{"compound": "Sc12Fe6Al", "space_group": "Im-3", "method": "r²SCAN", "Sc 3d partial density of states at the Fermi level per eV per Sc atom": 0.83, "Fe 3d partial density of states at the Fermi level per eV per Fe atom": 0.62, "Al 3p partial density of states at the Fermi level per eV per Al atom": 0.32}
{"compound": "RbGeSbO5", "space_group": "Pna21, No. 33", "method": "r²SCAN", "conduction-band effective mass [m_0]": 0.39}
{"compound": "CsLiMo3O10", "space_group": "Pnma", "method": "r²SCAN", "V_zz at the Cs nucleus [×10²¹ V/m²]": -4.57, "quadrupole asymmetry parameter for cesium": 0.57, "Cs NQCC (absolute value) [MHz]": 0.379, "maximum cesium nuclear quadrupole resonance (NQR) frequency [MHz]": 0.078, "V_zz at the Li nucleus [×10²¹ V/m²]": -0.15, "quadrupole asymmetry parameter for lithium": 0.35}
{"compound": "SrGa2GeO6", "space_group": "C2/c, No. 15", "method": "r2SCAN shifted to the HSE06 gap", "long-wavelength limit of the optical refractive index n_∞": 1.73, "high-frequency dielectric constant": 2.98, "real part of the complex refractive index at 589 nm": 1.75, "optical birefringence (λ → ∞)": 0.078, "refractive-index anisotropy at 589 nm": 0.081, "Abbe number V_d": 42}
{"compound": "AuGeTe", "space_group": "Pca21, No. 29", "method": "r²SCAN", "mean Bader atomic volume of gold [Å³]": 23.2, "mean Bader atomic volume of germanium [Å³]": 18.6, "mean Bader atomic volume of tellurium [Å³]": 28.8}
{"compound": "SrMgZn2", "space_group": "P63/mmc", "method": "r²SCAN", "formation energy from the elements [eV/atom]": -0.17}
{"compound": "TaV5Ir2", "space_group": "P-4m2, No. 115", "method": "r²SCAN", "remark": "metallic, and in good metals electrons carry most of the heat", "Wiedemann–Franz electronic thermal conductivity at 300 K [W/(m·K)]": 40, "bulk-to-shear modulus ratio": 1.94, "compressional wave velocity [km s⁻¹]": 5.96, "transverse elastic wave velocity v_t [km s⁻¹]": 3.30, "average sound speed v_avg [km s⁻¹]": 3.67, "Debye characteristic temperature [K]": 453, "minimum phonon thermal conductivity [W/(m·K)]": 1.2}
{"compound": "Y3MnS6", "space_group": "Cmc21, No. 36", "method": "r²SCAN", "conduction-band effective mass along c [m_0]": 4.2, "electron m* (∥ a) [m_0]": 4.7, "conduction-band effective mass along b [m_0]": 42}
{"compound": "NiGeSe", "space_group": "P21/c, No. 14", "method": "r²SCAN", "bulk modulus K [GPa]": 109}
{"compound": "La2Rh2Zn", "space_group": "C2/c, No. 15", "method": "r²SCAN", "elastic constant C46 [GPa]": 7.9}
{"compound": "Na4CoRh3O8", "space_group": "R-3m, No. 166", "method": "HSE06", "theoretical SOC-corrected band gap [eV]": 3.02}
{"compound": "Ni2MnIn", "space_group": "I4/mmm, No. 139", "method": "r²SCAN", "mean Bader atomic volume of nickel [Å³]": 13.7, "mean Bader atomic volume of manganese [Å³]": 11.7, "mean Bader atomic volume of indium [Å³]": 15.8}